- rutile SnO₂, point defect Mg_Sn, charge -1, spin 1/2, about Cs symmetry, nucleus: O with 2 Sn at 2.01 to 2.02 Å and 1 Mg at 2.08 Å, 2.92 Å from the atom with the most spin, mean of 2 alike: r2SCAN on HSE06 geometries eQV_zz/h at the ¹⁷O nucleus 4.84 MHz, local spin population from Voronoi analysis 0.051 electrons